Calculated properties

CdBe3S2Se2 in P3m1, No. 156 by PET-OMAD-S (machine-learned potential) => elastic constant C44 31.61 GPa